* a-Sn0.51Ge0.29W0.2O2.2: r2SCAN+rVV10 (remark: a learned potential made the glass; this method failed its lab check; its conductivities tend to be low) Allen-Feldman thermal conductivity (100 K) 0.337 W/(m K), Allen-Feldman thermal conductivity (150 K) 0.438 W/(m K), Allen-Feldman thermal conductivity (200 K) 0.506 W/(m K), Allen-Feldman thermal conductivity (250 K) 0.554 W/(m K), Allen-Feldman thermal conductivity (400 K) 0.635 W/(m K), Allen-Feldman thermal conductivity (500 K) 0.662 W/(m K)
* a-Si–C–H (75 at.% Si, 5 at.% C and 20 at.% H, 2.280 g/cm3): r2SCAN+rVV10 (remark: a learned potential made the glass; the alloy has partly unmixed; this method failed its lab check; its conductivities tend to be low) Allen-Feldman thermal conductivity (100 K) 0.385 W/(m K), Allen-Feldman thermal conductivity (150 K) 0.499 W/(m K), Allen-Feldman thermal conductivity (200 K) 0.566 W/(m K), Allen-Feldman thermal conductivity (250 K) 0.606 W/(m K), Allen-Feldman thermal conductivity (400 K) 0.659 W/(m K), Allen-Feldman thermal conductivity (500 K) 0.673 W/(m K)
* amorphous Hf67Ti27Zn6 oxide: r2SCAN+rVV10 (remark: a learned potential made the glass; this method failed its lab check; its conductivities tend to be low) Allen-Feldman thermal conductivity (600 K) 1.01 W/(m K)
* a-(Al2O3)0.625(P2O5)0.375: r2SCAN+rVV10 (remark: a learned potential made the glass; this method failed its lab check; its conductivities tend to be low) Allen-Feldman thermal conductivity (100 K) 0.428 W/(m K), Allen-Feldman thermal conductivity (150 K) 0.609 W/(m K), Allen-Feldman thermal conductivity (200 K) 0.742 W/(m K), Allen-Feldman thermal conductivity (250 K) 0.839 W/(m K), Allen-Feldman thermal conductivity (400 K) 1.01 W/(m K), Allen-Feldman thermal conductivity (500 K) 1.07 W/(m K)
* amorphous Zr57Ti22Y21 oxide: r2SCAN+rVV10 (remark: a learned potential made the glass; this method failed its lab check; its conductivities tend to be low) Allen-Feldman thermal conductivity (100 K) 0.497 W/(m K), Allen-Feldman thermal conductivity (150 K) 0.710 W/(m K), Allen-Feldman thermal conductivity (200 K) 0.862 W/(m K), Allen-Feldman thermal conductivity (250 K) 0.968 W/(m K), Allen-Feldman thermal conductivity (400 K) 1.13 W/(m K), Allen-Feldman thermal conductivity (500 K) 1.18 W/(m K)
* a-Zn0.57Al0.18Si0.18Sn0.07O1.34: r2SCAN+rVV10 (remark: a learned potential made the glass; this method failed its lab check; its conductivities tend to be low) Allen-Feldman thermal conductivity (100 K) 0.420 W/(m K), Allen-Feldman thermal conductivity (150 K) 0.555 W/(m K), Allen-Feldman thermal conductivity (200 K) 0.646 W/(m K), Allen-Feldman thermal conductivity (250 K) 0.709 W/(m K), Allen-Feldman thermal conductivity (400 K) 0.809 W/(m K), Allen-Feldman thermal conductivity (500 K) 0.840 W/(m K)
* amorphous Hf55Si34Al11 oxide: r2SCAN+rVV10 (remark: a learned potential made the glass; this method failed its lab check; its conductivities tend to be low) Allen-Feldman thermal conductivity (600 K) 0.785 W/(m K)
* amorphous Ge35Se65: r2SCAN+rVV10 (remark: a learned potential made the glass; this method failed its lab check; its conductivities tend to be low) Allen-Feldman thermal conductivity (100 K) 0.137 W/(m K), Allen-Feldman thermal conductivity (150 K) 0.148 W/(m K), Allen-Feldman thermal conductivity (200 K) 0.153 W/(m K), Allen-Feldman thermal conductivity (250 K) 0.156 W/(m K), Allen-Feldman thermal conductivity (400 K) 0.159 W/(m K), Allen-Feldman thermal conductivity (500 K) 0.160 W/(m K)